| formula | system | method | remark | quadrupole coupling eQVzz/h of ¹¹B [MHz] | field-gradient asymmetry η | net spin on the atom (in its Voronoi cell) [electrons] | net s spin on the atom (in its PAW sphere) [electrons] | net p spin on the atom (in its PAW sphere) [electrons] |
|---|---|---|---|---|---|---|---|---|
| hexagonal boron nitride | interstitial H paired with interstitial H, at the measured lattice, charge +1, spin 1/2, about Cs symmetry, nucleus: B with 3 N at 1.43 to 1.46 Å, 2.95 Å from the atom with the most spin, mean of 2 alike | hybrid DFT (HSE06) | this charge is never the stable one | 3.69 | 0.11 | 0.009 | -0.001 | 0.003 |